## SSe5Sn2Ti (Cm, no. 8)
rev-vdW-DF2 results
DOS near EF (about ±0.4 eV): 0.326 states/eV per atom

## Al2As2GaN (Imm2, no. 44), (100) surface, film 3.8 angstroms in thickness
DFT-LDA results
remark: doubtful: it includes the strain energy of another functional's geometry
specific surface energy: 0.64 J m⁻²

## Al3AsSb2 (P3m1, no. 156), germanium at the antimony position (site 2 of 2), 25% Ge doping
MS2 results
theoretical largest spacing between adjacent energy levels near the Fermi level: 0.539 eV
theoretical highest occupied to lowest unoccupied eigenvalue gap: 0.000 eV

## C12Hf2Si9Ta (P31m, no. 157)
DFT (PBEsol) results
remark: doubtful: it includes the strain energy of another functional's geometry
formation energy referenced to the P3m1 phases of TaSi3C4 and HfSi3C4: 0.196 meV/atom

## dhcp Al (P6_3/mmc, no. 194), substitutional boron impurity (site 2 of 2), 1 of 36 replaced
PET-OMat-S (machine-learned potential) results
ΔE_sub: 1.77 eV

## O4TiV (Pmn2_1, no. 31), (100) surface, film 3.7 angstroms in thickness
DFT (PBEsol) results
specific surface energy: 0.37 J m⁻²

## Hg3Li (P6_3/mmc, no. 194), (0001) surface, film 9.6 angstroms in thickness
vdW-DF-cx results
electron work function: 4.03 eV

## C2Ge4PbSi4Sn (Cm, no. 8)
DFT (r2SCAN) results
mean atomic volume: 19.6 Å3/atom